Simulation summary

adsorbed BH$_3$ on amorphous SiO$_2$ at an OH coverage of 4.1 groups per nm², coverage 0.69 per nm², reacted: split into BH2 (on O) and H (on Si), 1 B-H bond opened | r²SCAN+rVV10 (remark: this method missed its lab check; one small patch, and a learned potential made the glass; counts from the monomer, though the vapour can be largely dimers; the surface is metastable, as it has a lower form; other products may be lower) | E$_{ads}$ for reactive adsorption from the gas phase (negative if exothermic) -1.34 eV
W(CO)$_6$ on clean Si(100)-p(2×2) with buckled dimers, coverage 0.85 per nm², reacted: split into WC5O5 (on Si) and CO (on Si), 1 W-C bond opened | RPBE-D3//r²SCAN+rVV10 (remark: the same calculation in r2SCAN+rVV10 missed its lab check; other products may be lower) | E$_{ads}$ for reactive adsorption from the gas phase (negative if exothermic) -1.36 eV
GaEt3 adsorbed on Ir(111), with a quarter layer of O in fcc hollows (2×2), coverage 0.98 per nm², reacted: split into GaC2H5 (on Ir and O), C2H5 (on O) and C2H5 (on Ir), 2 Ga-C bonds opened | rev-vdW-DF2 (remark: not checked against measurements; other products may be lower) | E$_{ads}$ for reactive adsorption from the gas phase (negative if exothermic) -3.53 eV
Ta(NMe2)5 adsorbed on bare Ge(100), with buckled dimers (p(2×2)), coverage 0.78 per nm², reacted: split into TaC8H24N4 (on Ge) and C2H6N (on Ge), 1 Ta-N bond opened | HSE06-D3//r²SCAN+rVV10 (remark: the same calculation in r2SCAN+rVV10 missed its lab check; other products may be lower) | E$_{ads}$ for reactive adsorption from the gas phase (negative if exothermic) -2.38 eV
SiH3(NMe2) adsorbed on hydroxylated wurtzite ZnO(10-10), with 3.0 terminal OH, 3.0 bridging OH and 3.0 H2O per nm², coverage 0.75 per nm², reacted: SiC2H10N (with H from the surface, on O) | HSE06-D3//r²SCAN+rVV10 (remark: not checked against measurements; other products may be lower) | E$_{ads}$ for reactive adsorption from the gas phase (negative if exothermic) -0.78 eV
SnMe(NMe2)3 adsorbed on bare Cu(111), coverage 0.67 per nm², reacted: split into SnC5H15N2 (on Cu) and C2H6N (on Cu), 1 Sn-N bond opened | rev-vdW-DF2 (remark: the same calculation in r2SCAN+rVV10 missed its lab check; other products may be lower) | E$_{ads}$ for reactive adsorption from the gas phase (negative if exothermic) -2.27 eV
AlMe2Cl adsorbed on fluorinated β-Ga2O3(010), with 2.9 terminal F and 8.7 bridging F per nm², coverage 0.73 per nm², reacted: split into AlCH3 (on F and O), CH3 (on Ga) and Cl (on Ga), 1 Al-C and 1 Al-Cl bonds opened | r²SCAN+rVV10 (remark: not checked against measurements; counts from the monomer, though the vapour can be largely dimers; the surface is metastable, as it has a lower form; other products may be lower) | E$_{ads}$ for reactive adsorption from the gas phase (negative if exothermic) -3.58 eV
HfCp(NMe2)3 adsorbed on hydroxylated monoclinic ZrO2(-111), with 4.5 bridging OH per nm², coverage 0.75 per nm², reacted: HfC11H24N3 (with H from the surface, on O) | rev-vdW-DF2//r²SCAN+rVV10 (remark: not checked against measurements; other products may be lower) | E$_{ads}$ for reactive adsorption from the gas phase (negative if exothermic) -1.70 eV
AlMe3 adsorbed on bare rutile GeO2(110), coverage 0.93 per nm², reacted: split into AlCH3 (on O) and 2 × CH3 (on Ge), 2 Al-C bonds opened | RPBE-D3//r²SCAN+rVV10 (remark: not checked against measurements; depends on the slab's thickness; counts from the monomer, though the vapour can be largely dimers; other products may be lower) | E$_{ads}$ for reactive adsorption from the gas phase (negative if exothermic) -3.28 eV
AlCl3 on GaN(10-10) with every surface Ga bonded to one F and every surface N bonded to one H, coverage 1.01 per nm², reacted: split into AlFCl2 (with F from the surface, on F) and Cl (on Ga), 1 Al-Cl bond opened | RPBE-D3//r²SCAN+rVV10 (remark: not checked against measurements; counts from the monomer, though the vapour can be largely dimers; other products may be lower) | E$_{ads}$ for reactive adsorption from the gas phase (negative if exothermic) -1.97 eV
O$_3$(ads) on bare cubic-phase TaN(100), distorted, coverage 0.65 per nm², reacted: split into 3 × O (on Ta), 2 O-O bonds opened | vdW-DF2 (remark: the same calculation in r2SCAN+rVV10 missed its lab check; the product may have another structure in this method; the thin slab distorts; the surface is metastable, as it has a lower form; other products may be lower) | E$_{ads}$ for reactive adsorption from the gas phase (negative if exothermic) -17.26 eV
O$_3$ adsorbed on W(110)-(2×1)-O with 0.5 ML O in threefold hollows, coverage 0.88 per nm², reacted: split into 3 × O (on W), 2 O-O bonds opened | r²SCAN+rVV10 (remark: not checked against measurements) | E$_{ads}$ for reactive adsorption from the gas phase (negative if exothermic) -13.77 eV
β-phase Si$_3$N$_4$(0001) with 6.0 NH$_2$ and 6.0 NH per square nanometre and HI adsorbed on it, coverage 0.67 per nm², reacted: split into I (unbound) and H (on N), 1 I-H bond opened | r²SCAN+rVV10 (remark: not checked against measurements; other products may be lower) | E$_{ads}$ for reactive adsorption from the gas phase (negative if exothermic) -1.30 eV
SiMe3Cl adsorbed on hydroxylated monoclinic HfO2(-111), with 2.3 terminal OH and 2.3 bridging OH per nm², coverage 0.76 per nm², reacted: split into SiC3H9 (on O) and Cl (on Hf), 1 Si-Cl bond opened | RPBE-D3//r²SCAN+rVV10 (remark: not checked against measurements; other products may be lower) | E$_{ads}$ for reactive adsorption from the gas phase (negative if exothermic) -1.55 eV
InMe3 adsorbed on Si0.5Ge0.5(100)-(2×1), with one Cl on each dimer atom, coverage 0.82 per nm², reacted: split into InCH3Cl (with Cl from the surface, on Si) and C2H6 (unbound), 2 In-C bonds opened and 1 C-C bond formed | ωB97M-V//r²SCAN+rVV10 (remark: not checked against measurements; one random arrangement of the alloy; other products may be lower) | E$_{ads}$ for reactive adsorption from the gas phase (negative if exothermic) -1.75 eV
SiI4 adsorbed on bare TiN(100), coverage 0.86 per nm², reacted: split into SiI3 (on Ti) and I (on Ti), 1 I-Si bond opened | rev-vdW-DF2 (remark: the same calculation in r2SCAN+rVV10 missed its lab check; other products may be lower) | E$_{ads}$ for reactive adsorption from the gas phase (negative if exothermic) -3.22 eV